Computed values

Calculations on the reaction O-H* + AlMe3 → O-AlMe2* + CH4 (first ligand exchange) on low-quartz SiO2(0001) with 9.7 geminal silanols per nm² (periodic surface cell, 1.44 nm²) with rev-vdW-DF2//r²SCAN+rVV10 (remark: not checked against measurements) yield an adsorption energy before reaction (negative if bound) of -0.83 eV, an E(separated products) − E(separated reactants) of -1.90 eV, an energy of reaction from isolated reactants to isolated products, at the best site identified of -2.64 eV, an E_rxn with the gaseous product still adsorbed, relative to the separated reactants of -2.06 eV and a product desorption energy of 0.16 eV.
With TASK, we obtain for C_O point defect close to the interface of amorphous Al2O3 on amorphous InGaZnO4 (d_int = 6.3 Å (in a-InGaZnO4, from interface #2)) (remark: one site in one model; one charge is only metastable; the defect moves or rebonds away from this site; includes a wider rearrangement of the stack; an unsure charge correction; its depth differs with its charge; the same calculation in HSE06 missed its lab check) an E_t − E_v (+6/+4), a-InGaZnO4 of 4.06 eV.
Calculations on a single magnesium adatom at a close-packed step of Au(100) with transition-state theory on r²SCAN+rVV10 (remark: this method missed its lab check on barriers) yield an intralayer hop rate per path on the terrace, 25 °C of 6.7 s⁻¹, an intralayer hop rate per path on the terrace, 100 °C of 1700 s⁻¹, an intralayer hop rate per path on the terrace, 250 °C of 930000 s⁻¹ and an intralayer hop rate per path on the terrace, 400 °C of 3.1e+07 s⁻¹.
With HSE06//r²SCAN+rVV10, we obtain for the removal of one surface atom as GaCl3(g) on Cl-covered In0.5Ga0.5As(110) at a coverage of 16.5 Cl atoms/nm², starting from the clean surface (1.46 nm^2 surface supercell) (remark: not checked against measurements; a rebuilt layer, which a real surface needn't reach; an upper bound; the alloy is an ordered stand-in) a minimum removal energy over the sites sampled, any ligands coming from the surface of 0.16 eV.
Calculations on an O atom (bonded to 4 In; 3.29 Å from the defect) at an O vacancy with one H 2.8 Å away (charge -1; as H on metal; the missing O was bonded to 4 In; the metals nearest to the vacant site are In at 1.8 Å, In at 2.1 Å, In at 2.1 Å, In at 2.6 Å and In at 3.7 Å) in In2O3 in the amorphous phase with r2SCAN (remark: such values missed their lab check; a learned potential made the glass; it may ionize in a larger cell; metals trap two of the electrons, and in HSE06 such forms are almost never as stable as charge +1; the sign means little, as η is near 1) yield a C_Q (e²qQ/h) of ¹⁷O of -2.53 MHz and an asymmetry η_Q of the quadrupole coupling tensor of 0.98.
With optB88-vdW on rev-vdW-DF2 geometries, we obtain for an ordered monolayer of the alcohol C8H18O (R-OH → RO* + H*, R = octyl, H* on a surface anion) on bare rutile TiO2(110) (3.49 molecules per nm², 2 per cell) (remark: this kind of calculation missed its lab check; sensitive to the slab's thickness; such changes were mostly too negative; protons moved, so the layer isn't quite the equation's product) a surface-dipole contribution to the work function change on coating (vacuum-level step, no band bending) of -1.65 eV.
Calculations on one impact of a neutral 50 eV Ar atom on β-Si3N4(0001) with 6.0 NH2 and 6.0 NH per nm² after 4.0 NH2 per nm² were exchanged for F (target at 0 K, bombarded at normal incidence, line of incidence 1.43 Å from F (0.2 Å below the surface) and 1.64 Å from H (0.8 Å below), depth zero at the highest host atom, negative on the vacuum side) with r²SCAN molecular dynamics (remark: one trajectory, not a mean) yield a kinetic energy of the target slab 0.8 fs into the simulation of 0.00 eV, a kinetic energy of the target slab 5 fs into the simulation of 0.00 eV, a kinetic energy of the target slab 9.2 fs into the simulation of 0.02 eV, a kinetic energy of the target slab 13.4 fs into the simulation of 0.47 eV, a kinetic energy of the target slab 17.8 fs into the simulation of 3.43 eV and a kinetic energy of the target slab 23.7 fs into the simulation of 13.23 eV.
With r²SCAN on r²SCAN+rVV10 geometries, we obtain for a C atom (in C5O5W; bonded to O and W, and to 2 Ru of the surface) of the adsorbed product of the step W(CO)6 → W(CO)5* + CO* on adsorbate-free Ru (0001) facet (surface coverage 0.99 nm⁻²) (remark: the product may have lower forms) a Bader charge on C in the ground state of 0.45 e, a Bader atomic charge q(C) in the core-hole final state, hole charge counted of -0.22 e and a Bader electron gain ΔN of the adsorbate in response to core ionization (overestimates the transferred charge) of 1.07.
Calculations on a V_O–F complex near the m-HfO2(001)/a-SiO2 interface (within monoclinic HfO2, 0.5 Å away from interface no. 2) with HSE06 (remark: one site in one model; a metastable level; this method missed its lab check) yield an E(+1/0) − E_v, m-HfO2 of 4.10 eV.
Calculations on N vacancy close to the Si(111)/Si3N4 interface (at a depth of 5.4 Å in amorphous Si3N4 from interface 1, 3-fold coordinated by Si) with HSE06 (remark: one site in one model; one charge is only metastable; this method missed its lab check) yield a defect level (+1/0) above E_V of silicon of 1.33 eV, a (+1/0) charge transition level below the CBM of Si of -0.20 eV, an E_t − E_v (+1/0), a-Si3N4 of 2.79 eV and a depth of the (+1/0) defect level below the conduction band edge of amorphous Si3N4 of 1.65 eV.
Calculations on a near-interface Ge vacancy in a pseudomorphic Si0.5Ge0.5/Si(001) heterostructure (2.1 Å into the Si0.5Ge0.5 from interface 1, site bonded to 4 Si) with HISS (remark: one site in one model; a metastable level in HSE06; a nearby site is lower; a lower state of another sort isn't counted; not converged with the cell's size; the same calculation in HSE06 missed its lab check) yield a 0/-2 CTL relative to the Si0.5Ge0.5 VBM of 0.58 eV.
Calculations on WOCl4 on clean Rh(111) (coverage 1.01 per nm², reacted: split into WOCl2 (on Rh) and 2 × Cl (on Rh), 2 W-Cl bonds opened) with rev-vdW-DF2 (remark: the same calculation in r2SCAN+rVV10 missed its lab check; other products may be lower) yield an energy of reactive adsorption from the gas phase, negative for exothermic adsorption of -3.88 eV.
With r2SCAN, we obtain for Ru diffusing by the vacancy mechanism in cubic AlSc (space group Pm-3m, no. 221) (substituting for Al, as a complex with a vacant Al site) (remark: this method missed its lab check; the whole cell distorts, so it may depend on the cell's size; an upper bound) a diffusion activation energy at constant vacancy concentration of 2.79 eV.
Calculations on the product complex of the vapor-phase ligand redistribution CoCl2 + AlI3 → CoClI + AlClI2 (multiplicity = 4) with ωB97X-D3(BJ) yield a ΔS with respect to the free reactants at 298 K and 1 bar of -148.7 J/(mol K), a Co–I distance for the extra bond between the two reactants of 2.69 angstrom, a Co–I Mayer BO (additional inter-reactant bond) of 0.57, a Cl–Al distance for the extra bond between the two reactants of 2.19 angstrom, a Cl–Al Mayer BO (additional inter-reactant bond) of 0.85 and a net charge of the first reactant fragment from Hirshfeld population analysis of 0.03 e.
Calculations on Mg_Si-Al_Si in 4H-CSi (most stable configuration of each charge state) with r2SCAN (remark: the spin is unsure; not checked against measurements) yield a relaxation volume ΔV_rel of the -1 charge state, Fermi energy at the valence band edge of 11.1 Å³, a relaxation volume in charge state -1 with the Fermi level at the conduction band minimum of 10.7 Å³, a change in formation energy per unit tensile biaxial strain in the (001) plane for charge state -1 with the Fermi level at the valence band maximum of -291 meV/%, a rate of change of the formation energy with uniaxial-stress tensile strain along [100], q = -1, Fermi energy at the valence band edge, lowest value over orientations of -152 meV/% and an upper limit over orientations of the formation energy vs. tensile strain slope, uniaxial stress along [100], charge -1, Fermi energy at the valence band edge of -99 meV/%.
With RPBE//r²SCAN+rVV10, we obtain for the reaction O-H* + HfCp(NMe2)3 → O-Hf(C5H5)(NMe2)2* + HNMe2 (first ligand exchange) on hydroxylated monoclinic ZrO2(-111), with 4.5 bridging OH per nm² (slab area 1.33 nm² per cell) (remark: not checked against measurements; includes a rearrangement of the surface) a reactant adsorption energy (negative if bound) of 1.22 eV.
With detailed balance with unit sticking on rev-vdW-DF2, we obtain for AlCl3 adsorbed on the ZrAl3(110) surface, D0₂₃ structure, Al-terminated (remark: this method missed its lab check on binding energies) a log10 of the desorption rate constant in s⁻¹ at 200 °C of -6.4, a log10 of the desorption rate constant in s⁻¹ at 300 °C of -2.5 and a log10 of the desorption rate constant in s⁻¹ at 400 °C of 0.3.
Calculations on P* on Si-terminated PtSi(011) (cell axes with b < a < c, 1.3 P/nm², most stable site) with rev-vdW-DF2 yield a wavenumber ν̃ of the lowest of three localised phosphorus vibrations in a static lattice of 119 cm-1, a second lowest of the three P normal-mode frequencies in a rigid host of 215 cm-1 and a highest of the three P normal-mode frequencies in a rigid host of 325 cm-1.
With r2SCAN, we obtain for an O atom (bonded to 3 Ga; 3.18 Å from the defect) at an O vacancy (charge +2; the missing O was bonded to 3 Ga; nearest metals Ga at 2.1 Å, Ga at 2.5 Å, Ga at 2.8 Å, Ga at 3.1 Å and Ga at 3.2 Å) in amorphous oxide of In and Ga in the atomic ratio 1:5 (remark: not checked against measurements; a learned potential made the glass; without the cell's charged background, about 0.2 eV higher per unit of positive charge; with the core hole its sign may differ) an initial-state O 1s core-level shift (CLS) from the mean O binding energy in the defect-free film of 0.62 eV and an initial-state O 1s core-level shift (CLS) from the same atom's binding energy in the pristine structure of -0.04 eV.
With transition-state theory on r²SCAN+rVV10, we obtain for the etch step *Al + *OH + HCl(g) → *Al-Cl + H2O(g) (HCl turning OH into H2O) on hydroxylated α-Al2O3(0001), with 5.1 terminal OH and 5.1 bridging OH per nm² (1.37 nm² cell) (remark: not checked against measurements; a barrierless path may exist; a higher saddle may lie on the way; the products lie above the transition state; the saddle covers only a later part of the step) a lg(k/s⁻¹) for surmounting the energy barrier from the path's initial geometry at 25 °C of 10.9, a lg(k/s⁻¹) for surmounting the energy barrier from the path's initial geometry at 250 °C of 11.6 and a lg(k/s⁻¹) for surmounting the energy barrier from the path's initial geometry at 600 °C of 11.9.
Calculations on V at the Cu/TiN coincidence phase boundary with (111) planes facing each other and Ti-terminated TiN (solute replacing Cu, d = 1.1 Å from the interface plane, solute density 1/0.66 nm⁻², coincidence cell 4:3, twist 30°, ε(TiN) = -2.4%, -2.4%) with r2SCAN (remark: not checked against measurements; an idealized interface, with no sites tried inside the TiN) yield an energy of the segregated solute minus that of the solute on a substitutional site in bulk Cu of -0.25 eV.
Calculations on Ni-site Ti at the (111) twin boundary in NiSi (MnP structure type) (A = 1.14 nm² per solute) with r2SCAN (remark: not checked against measurements; may depend strongly on the coverage; the cut leaves faces that lie above the crystal's plain ones) yield a ΔW_sep per solute atom (Rice-Wang), as-cleaved solute site, negative for embrittlement of 0.41 eV, a ΔW_sep (solute at its as-cleaved surface site) of 0.06 J/m2 and a surface binding energy of the solute with respect to a substitutional site in bulk NiSi, solute left in place on cleavage, negative for binding of -1.10 eV.
Calculations on Bi substituting for Al in TiAlN$_{2}$ (space group No. 141) (atomically ordered alloy) with r2SCAN yield a q_Bader(Bi) of 1.61 e, an atomic magnetic moment of bismuth of 0 μB, a trace of the relaxation volume tensor of 17.6 Å³ and a d_min(Bi-N) of 2.23 angstrom.
With optB88-vdW//rev-vdW-DF2, we obtain for the reaction Al(Me-amd)Cl2* → Al(Me-amd)Cl* + Cl* on Al-terminated NiAl(100) (Me-amd: N,N'-dimethylacetamidinate) (remark: this method puts whole depositions too far uphill) a ΔE_rxn (species adsorbed separately) of -0.10 eV.